formula	symmetry	case	experiment	theory	remark	result
SiTe₂	-	two-dimensional (2D) nanosheet	-	PBE	doubtful	electronic DOS in a window of about ±0.4 eV centered on the Fermi energy 0.492 states/eV per atom
YLuSe₂F₂	#166	Zr substituting for Lu (ZrLu), 1 in 4	-	PBEsol0	-	calculated width of the largest electronic gap close to E_F 2.043 eV; calculated gap between the highest occupied and lowest unoccupied levels 0.000 eV
tetragonal YOCl(1 0 0) slab	-	9.8 Å film	-	PBE0@PBE	-	electron affinity (EA) 1.03 eV
lead cadmium telluride (Pb₄CdTe₅)	#87	(1 1 0) surface, 7.1 Å film	-	r2SCAN	-	electron affinity (EA) 3.35 eV
AlIn₅PAs₅	#6	-	-	SCAN	doubtful: it includes the strain energy of another functional's geometry	alloy formation enthalpy from the Pm parent compounds In₆PAs₅ and Al₆PAs₅ 11.68 meV per atom
titanium nickel aluminum phosphide (Ti₂Ni₂AlP)	#160	-	-	HSE06	-	calculated width of the largest electronic gap close to E_F 0.679 eV; calculated gap between the highest occupied and lowest unoccupied levels 0.679 eV
titanium selenide (TiSe₂)	-	Hf substituting for Ti (HfTi) in a sheet, 1 in 12	-	GFN1-xTB (tight binding)	-	electronic DOS in a window of about ±0.4 eV centered on the Fermi energy 0.951 states/eV per atom
zinc-blende CuCl	F-43m	-	a = 5.4 Å (sphalerite), density 4.14 g/cm³ (nantokite, measured specific gravity)	PBEsol	-	cell parameter a 5.311 Å; density ρ 4.388 g cm⁻³; mean nearest-neighbor separation 2.300 Å; shortest interatomic contact 2.300 Å
ZrTiSeO₅	-	two-dimensional (2D) nanosheet	-	PBEsol	doubtful	electron affinity (EA) 5.91 eV
TiNb2CN2	I4mm	neutral Ti vacancy, 30-atom cell	-	PBE	-	average outward displacement of the defect's nearest neighbors 0.088 Å; maximum atomic displacement in the host lattice 0.123 Å
ZrRuNiSi2	I-4m2	-	-	SevenNet-0 (machine-learned potential)	-	VRH shear modulus G 42.18 GPa; Young's modulus E in the Hill approximation 116.9 GPa; C11 200.0 GPa; C12 136.3 GPa; C13 157.7 GPa; C33 274.3 GPa
zinc oxide (ZnO)	#136	-	ZnO (hexagonal): band gap 3.3 eV (298 K, direct, approximate)	HSE06@PBE	-	calculated energy gap 2.57 eV
GaAl₂Sb₂As(1 0 0) slab	#44	10.7 Å film	-	r2SCAN	-	electron affinity (EA) 4.20 eV
RhAl3	P4/mmm	(110) surface, 6.0 Å film	-	r2SCAN	-	work function 4.57 eV
Suzuki-type Na₆CdCl₈	-	neutral Cd on the Na site (CdNa), 30-atom cell	-	PBE	-	average outward displacement of the defect's nearest neighbors 0.093 Å; maximum atomic displacement in the host lattice 0.103 Å
strontium zirconium titanium oxide (Sr₂ZrTiO₆)	#87	(1 0 0) surface, 11.2 Å film	-	B3LYP	-	calculated E_g^dir 4.879 eV